Calculated properties

According to PBEsol+D3(BJ), BCl3 in No. 176 (pressurized to 1 GPa) has a lowest optical phonon at the zone centre (negative if imaginary) of 54.34 cm⁻¹.
At the HSE12s level, AlLaPt2 in No. 166 shows a theoretical band gap of 0.0 eV.
At the HSE06 hybrid DFT level, CuLa3Se7Sn in No. 173 shows a theoretical smallest direct gap of 2.279 eV.
At the SG4 level, Ca3K2Rb2Sb4Sr in No. 42 shows a mean electronic relative permittivity of 6.367 and a long-wavelength refractive index (mean over directions) of 2.523.
According to DFT (PBEsol), GaRe5 in No. 65 (+3% (100) biaxial strain, out-of-plane dimension fixed) (remark: without LO-TO splitting) has a top optical phonon of 182 cm⁻¹.
According to LDA (VWN), GaRh3 in No. 221 has a density of states within about 0.2 eV of the Fermi level of 1.105 states/eV per atom and a mean Fermi velocity of 2.898 10⁵ m/s.
At the DFT (PBEsol) level, NaNiO2 in No. 14 (+4.5% shear deformation between [100] and [010]) shows a net moment of 0.2 μB per atom.
According to DFT-LDA, PoSe2 in No. 12 (remark: doubtful: it relaxed to a cell whose proportions differ from the given one's by over 8%) has a lowest optical phonon at the zone centre (negative if imaginary) of 44.80 cm⁻¹.
According to HSE06 hybrid DFT, AsGa3InN3 in No. 156 has a theoretical band gap of 0.0 eV.
According to AM05+U, O3-CoNaO2 in No. 166 (under biaxial strain of +1% in the (0001) plane) has an energy relative to the unstrained cell of 1.967 meV/atom and a mean in-plane stress, positive in tension of 3.642 GPa.
According to r²SCAN+rVV10, AuFrS in No. 63 has a mean electron mass of 0.29 electron masses.
According to DFT-LDA, AgHg2GaS4 in I-42m (+2% biaxial strain in the (001) plane) has an energy relative to the unstrained cell of 3.012 meV/atom and a mean in-plane stress, positive in tension of 1.063 GPa.
At the HSE06 hybrid DFT level, F6LuNa3 in No. 146 shows a theoretical smallest direct gap of 8.531 eV.
At the r²SCAN+D3(BJ) level, SSeTe2Zr2 in No. 156 (pressurized to 1 GPa) shows a density of states within about 0.2 eV of the Fermi level of 0.144 states/eV per atom.
At the DFT-LDA level, Al4NP3 in No. 156 shows a hole mass (harmonic mean over directions) of 0.429 m_e.
At the r2SCAN meta-GGA level, Ir3LiTi2 in No. 123 shows an energy of formation of -0.8 eV per atom.